[dielectric-dependent r²SCAN hybrid on r²SCAN geometries] hexagonal AlN (No. 186), Be substituting for Al at a mixed (a+c) threading dislocation, Burgers vector b = 1/3⟨11-23⟩, ξ ∥ [0001], glide plane (1-100), most stable core structure found, defect spacing of 10.0 Å along the dislocation line (remark: the same calculation in r2SCAN missed its lab check in Si; may not be converged with the cell's size): binding energy to the dislocation (positive if they attract, charge -1) = 2.20 eV
[HSE06-D3(BJ)//r²SCAN+rVV10] low-cristobalite SiO2(101) carrying 4.9 single (Q³) SiOH groups per 100 Å², reaction O-AlMe(OiPr)* + H2 → O-AlH(OiPr)* + CH4 (co-reactant's ligand exchange; following O-H* + AlMe2(OiPr) → O-AlMe(OiPr)* + CH4; the grafted Al is bonded to one O and one OH of the surface), simulation box cross-sectional area: 1.63 nm2: lowest unoccupied level of the slab (after the step, with any gaseous product gone, relative to vacuum) = -1.31 eV